Simulation summary

## (0001)-oriented β-Si₃N₄ with 6.0 NH₂ and 6.0 NH surface species per nm², band of the bend of NH bonded to two Si (the higher in wavenumber of 2 such; one mode per cell) at the reacting site before the step N-H* + Hf(NEtMe)4 → N-Hf(NEtMe)3* + HNEtMe, lateral cell size 1.5 nm²
PBEsol results
remark: not checked against measurements
IIR per cell (E ⊥ surface): 11 km/mol

## (001) face of silicon (2×1 structure, rest of the surface covered with H), band of the bend of GeH bonded to Ge and Si (the higher in wavenumber of 2 such; one mode per cell) at the reacting site after the step GeH3* → GeH* + H2(g) (at the two atoms of one dimer (Ge-GeH3 and Ge-H)), lateral cell size 2.4 nm²
PBEsol results
remark: not checked against measurements; the product may have lower forms
IIR per cell (E ⊥ surface): 0.5 km/mol

## α-cristobalite SiO2(101) with 4.9 NH2 per nm², band of the symmetric N-H stretch of NH2 bonded to Si (4 modes per cell) at the reacting site after the step N-H* + HfCl4 → N-HfCl3* + HCl, 1.6 nm² cell
r2SCAN+rVV10 results
remark: not checked against measurements; one of several forms of this termination; the product may have lower forms
IIR per cell (E ⊥ surface): 18 km/mol